DFT results

PBEsol+DMFT at 600 K predicts that FeTaO4 (I41md) (double counting: following, kelvin: 600) has a spectral weight on magnetic ions normalised to the total at the poorer edge of the DMFT energy gap, assigned 0 if there is no gap or a broad band sets it of 7 %.
r2SCAN predicts that KCuCrS3 (Cmcm) (remark: the magnetic order is undecided) has a net magnetic moment μ of 0.4 μB per atom.
r2SCAN predicts that tetragonal Al2 Co1 Zn2 (No. 139) has a theoretical density of 6.05 g/cm^3, an E_coh of 3.13 eV/atom and a DOS at EF of 0.356 per eV per atom.
HSE06 gives trigonal Cs1 Mo3 O8 (No. 164) a highest magnetic moment on any atom of 1.53 Bohr magnetons, a magnetization of 0.00 T and an energy of the lowest non-ferromagnetic order relative to the ferromagnetic state of -33 meV per magnetic atom.